Simulation summary

[r2SCAN meta-GGA] CaLaPt2 [Amm2]: abs(C_Q) for La = 8.46 MHz, highest zero-field quadrupole resonance frequency of the La nuclei = 1.75 MHz
[r2SCAN+U] Cu4OF6 [P42/nmc, No. 137]: abs(C_Q) for O = 0.491 MHz, highest zero-field quadrupole resonance frequency of the O nuclei = 0.147 MHz
[r2SCAN meta-GGA] L12 trititanium aluminide: abs(C_Q) for Al = 0.455 MHz, highest zero-field quadrupole resonance frequency of the Al nuclei = 0.136 MHz
[r2SCAN meta-GGA] Al2MgGe2 [P-3m1, No. 164]: abs(C_Q) for Al = 1.99 MHz, highest zero-field quadrupole resonance frequency of the Al nuclei = 0.598 MHz, germanium electric field gradient (V_zz) = 3.06 ×10²¹ V/m², asymmetry parameter η of the Ge EFG tensor = 0.00, abs(C_Q) for Ge = 14.5 MHz, highest zero-field quadrupole resonance frequency of the Ge nuclei = 2.41 MHz
[r2SCAN+rVV10] Ca2GeI6 [P-31m, No. 162]: abs(C_Q) for Ge = 1.57 MHz, highest zero-field quadrupole resonance frequency of the Ge nuclei = 0.262 MHz, iodine electric field gradient (V_zz) = 16.6 ×10²¹ V/m², asymmetry parameter η of the I EFG tensor = 0.08, abs(C_Q) for I = 276 MHz, highest zero-field quadrupole resonance frequency of the I nuclei = 82.6 MHz
[r2SCAN meta-GGA] La2MnPt3Ga4 [P-4m2]: abs(C_Q) for Mn = 2.92 MHz, highest zero-field quadrupole resonance frequency of the Mn nuclei = 0.860 MHz
[r2SCAN+U] MoNaH2F8 [Cccm, No. 66]: abs(C_Q) for Mo = 7.80 MHz, highest zero-field quadrupole resonance frequency of the Mo nuclei = 2.17 MHz, hydrogen electric field gradient (V_zz) = 3.51 ×10²¹ V/m², asymmetry parameter η of the H EFG tensor = 0.01, abs(C_Q) for H = 0.243 MHz, highest zero-field quadrupole resonance frequency of the H nuclei = 0.183 MHz
[r2SCAN+rVV10] CuBiLa2Se5 [Cmc21, No. 36]: abs(C_Q) for Cu = 22.0 MHz, highest zero-field quadrupole resonance frequency of the Cu nuclei = 11.2 MHz
[r2SCAN+U] CaCoAsO4F [C2/c, No. 15]: abs(C_Q) for Co = 93.7 MHz, highest zero-field quadrupole resonance frequency of the Co nuclei = 19.3 MHz, arsenic electric field gradient (V_zz) = 1.58 ×10²¹ V/m², asymmetry parameter η of the As EFG tensor = 0.42, abs(C_Q) for As = 11.8 MHz, highest zero-field quadrupole resonance frequency of the As nuclei = 6.09 MHz
[r2SCAN+U+rVV10] CaCo4Te4O12Cl2 [C2/c, No. 15]: abs(C_Q) for Cl = 10.1 MHz, highest zero-field quadrupole resonance frequency of the Cl nuclei = 5.62 MHz
[r2SCAN meta-GGA] Ir2BaB2 [I4/mmm, No. 139]: abs(C_Q) for B = 1.26 MHz, highest zero-field quadrupole resonance frequency of the B nuclei = 0.628 MHz
[r2SCAN meta-GGA] In3PdLa2CaGe2 [Amm2, No. 38]: abs(C_Q) for La = 15.8 MHz, highest zero-field quadrupole resonance frequency of the La nuclei = 3.20 MHz, palladium electric field gradient (V_zz) = 0.52 ×10²¹ V/m², asymmetry parameter η of the Pd EFG tensor = 0.63, abs(C_Q) for Pd = 8.26 MHz, highest zero-field quadrupole resonance frequency of the Pd nuclei = 2.32 MHz
[r2SCAN meta-GGA] ZnMg11La [C2/m, No. 12]: abs(C_Q) for Zn = 4.20 MHz, highest zero-field quadrupole resonance frequency of the Zn nuclei = 1.12 MHz
[r2SCAN meta-GGA] Eu3Ba2Si7 [P-62m, No. 189]: abs(C_Q) for Eu = 69.8 MHz, highest zero-field quadrupole resonance frequency of the Eu nuclei = 20.8 MHz
[r2SCAN meta-GGA] GaCoV2 [P4/mmm, No. 123]: abs(C_Q) for Co = 44.0 MHz, highest zero-field quadrupole resonance frequency of the Co nuclei = 9.42 MHz, gallium electric field gradient (V_zz) = -4.23 ×10²¹ V/m², asymmetry parameter η of the Ga EFG tensor = 0.00, abs(C_Q) for Ga = 17.5 MHz, highest zero-field quadrupole resonance frequency of the Ga nuclei = 8.74 MHz
[r2SCAN+rVV10] TaAuRb2Se4 [Fddd, No. 70]: abs(C_Q) for Ta = 262 MHz, highest zero-field quadrupole resonance frequency of the Ta nuclei = 55.4 MHz, selenium electric field gradient (V_zz) = 17.1 ×10²¹ V/m², asymmetry parameter η of the Se EFG tensor = 0.36